According to DFT (PBE), the (110) face of chalcopyrite AlCuTe2 (film 6.5 angstroms in thickness) has an E_vac − E_CBM of 4.85 eV.
At the PBE+D3(BJ) level, an ultrathin sheet of monoclinic PtSnS4 [C2/m] (2-layer stack) shows an E_vac − E_CBM of 4.80 eV.
According to HSE06@PBE, the (110) face of rutile-type SiO2 (film 11.9 angstroms in thickness) has an E_vac − E_CBM of 3.25 eV. In experiments on SiO2 (amorphous), the electron affinity is 0.9 eV (300 K, approximate).
At the HSE06 hybrid DFT level, an ultrathin sheet of WMoP2Br2 (remark: doubtful) shows an E_vac − E_CBM of 2.83 eV.
According to HSE06@PBE, the (11-20) face of rhombohedral ZnCdSeTe [R3m] (film 8.8 angstroms in thickness) has an E_vac − E_CBM of 3.82 eV.
At the r2SCAN meta-GGA level, a film with its surfaces parallel to the (11-20) planes of GeTe (thickness t ≈ 10 Å) shows an E_vac − E_CBM of 4.18 eV.
At the HSE06@PBE level, the (010) surface of Ga3AlAs4 [Cm] (6.1 Å film) shows an E_vac − E_CBM of 4.55 eV.
At the PBE+D3(BJ) level, the (010) face of orthorhombic Hg4CdSe4Te [Imm2] (film 9.0 angstroms in thickness) shows an E_vac − E_CBM of 4.65 eV.
According to HSE06@PBE, the (010) face of orthorhombic Ag2GeS3 [Cmc21] (film 10.6 angstroms in thickness) has an E_vac − E_CBM of 4.44 eV.
At the DFT (PBE) level, the (111) face of cubic Cu2O [Pn-3m] (film 7.4 angstroms in thickness) shows an E_vac − E_CBM of 4.33 eV. Measurements on Cu2O (cuprite, Pn-3m) find an electron affinity of 3.1 eV (300 K, approximate).
According to HSE06@PBE, the (100) face of orthorhombic SnGeO4 [Cmmm] (film 9.7 angstroms in thickness) has an E_vac − E_CBM of 6.98 eV.
According to HSE06@PBE, the (11-20) surface of CdZnTe2 [P3m1] (6.7 Å film) has an E_vac − E_CBM of 3.36 eV.